Calculated properties

| formula | space group | case | method | remark | result |
|---|---|---|---|---|---|
| isolated neutral Al–Cr diatomic system | - | interaction energy as a fraction of the bare internuclear repulsion, lowest state identified | scalar-relativistic r2SCAN | not checked against measurements | φ(r = 1 Å) 0.0144; φ(r = 1.1 Å) 0.00995; φ(r = 1.2 Å) 0.00699; φ(r = 1.3 Å) 0.00498; φ(r = 1.4 Å) 0.00359; φ(r = 1.5 Å) 0.00260 |
| ZnInGaO4 | R3m | Na on Zn's site | r2SCAN with HSE06 band edges | a further charge may be stable; this method missed its lab check | most positive thermodynamically stable charge state 0.00 e; lowest stable charge state q -1 e |